{"formula": "Ga₄In₃P₃As₄", "sg": "R3m, No. 160", "case": "Cd(In) center (next to 4 As), on 1 of 9 sublattice sites", "xc": "r2SCAN meta-GGA", "substitution energy [eV]": 0.77}
{"formula": "intermetallic PtNi₂Al₃", "sg": "P4/mmm, No. 123", "case": "Pb(Al) center (14-fold site), on 1 of 12 sublattice sites", "xc": "DFT-LDA", "remark": "doubtful: it includes the strain energy of another functional's geometry", "substitution energy [eV]": 2.70}
{"formula": "ScNi2Al", "sg": "Fm-3m", "case": "Co substituting for Ni, 1 in 16", "xc": "r2SCAN meta-GGA", "substitution energy [eV]": 0.52}
{"formula": "intermetallic CuIn₅", "sg": "I4/mcm, No. 140", "case": "Au(Cu) center, on 1 of 4 sublattice sites", "xc": "PBEsol+D3(BJ)", "remark": "doubtful: it includes the strain energy of another functional's geometry", "substitution energy [eV]": -0.62}
{"formula": "lead telluride PbTe₂", "sg": "I4/mcm, No. 140", "case": "P(Te) center, on 1 of 16 sublattice sites", "xc": "DFT (PBEsol)", "substitution energy [eV]": 0.75}
{"formula": "CsCdZn3As3", "sg": "Pmm2", "case": "Hg substituting for Zn (site 2 of 3), 1 in 12", "xc": "PET-OMat-S+D3(BJ) (machine-learned potential)", "substitution energy [eV]": 0.70}
{"formula": "perovskite SnBaO₃", "case": "W(Sn) center, on 1 of 8 sublattice sites", "xc": "MS0", "remark": "doubtful: it includes the strain energy of another functional's geometry", "substitution energy [eV]": 0.28}
{"formula": "MgIrGe", "sg": "P-62m", "case": "Ga substituting for Ge (next to 3 Ir and 6 Mg), 1 in 9", "xc": "TPSS", "remark": "doubtful: it includes the strain energy of another functional's geometry", "substitution energy [eV]": 0.13}
{"formula": "indium gallium aluminum nitride InGaAl₃N₅", "sg": "Cm, No. 8", "case": "C(N) center (next to 2 Al, 1 Ga and 1 In), on 1 of 15 sublattice sites", "xc": "MACE-MPA-0 (machine-learned potential)", "substitution energy [eV]": 2.86}
{"formula": "LiCu3MnSe4", "sg": "P-43m", "case": "Cr substituting for Mn, 1 in 4", "xc": "MACE-MPA-0 (machine-learned potential)", "substitution energy [eV]": 0.04}
{"formula": "CdZn5Se4Te2", "sg": "Cm", "case": "Hg substituting for Zn (site 5 of 5), 1 in 15", "xc": "PBEsol+D3(BJ)", "remark": "doubtful: it includes the strain energy of another functional's geometry", "substitution energy [eV]": 0.66}
{"formula": "lautite (CuAsS)", "sg": "Pnma, No. 62", "case": "Cl(S) center, on 1 of 8 sublattice sites", "xc": "DFT (PBEsol)", "substitution energy [eV]": 0.41}
{"formula": "intermetallic Au₂Cu₁₃", "sg": "P1̄, No. 2", "case": "Cd(Au) center, on 1 of 4 sublattice sites", "xc": "r2SCAN+SOC", "remark": "doubtful: it includes the strain energy of another functional's geometry", "substitution energy [eV]": 0.41}
{"formula": "yttrium cobalt oxide YCo₃O₆", "sg": "C2/m, No. 12", "case": "Ir(Co) center (site 1 of 2), on 1 of 9 sublattice sites", "xc": "DFT (PBEsol)", "substitution energy [eV]": 2.04}
{"formula": "Ge₂AlTaO₆", "case": "Cu(Ge) center in a sheet, on 1 of 6 sublattice sites", "xc": "DFT (PBEsol)", "substitution energy [eV]": 2.49}
{"formula": "chalcopyrite ZnGeAs₂", "sg": "I4̄2d, No. 122", "case": "Ta(Zn) center, on 1 of 8 sublattice sites", "xc": "DFT (PBEsol)", "substitution energy [eV]": 2.34}